Calculated properties

Q: What does DFT (PBEsol) give for a substitutional Nb impurity at the vanadium site in α-Cu3V2O8 (1 out of 4)?
A: The near-Fermi-level density of states (DOS, window half-width ≈ 0.4 eV) is 0.281 states/eV per atom, the spin polarisation in the vicinity of the Fermi level is -34.81 %, the net spin magnetisation per cell is 2.027 μ_B and the largest on-site spin moment is 0.551 μ_B.

Q: What does HSE06 hybrid DFT give for Pt2Ni12Ge7 in P-6?
A: The near-Fermi-level density of states (DOS, window half-width ≈ 0.4 eV) is 0.260 states/eV per atom.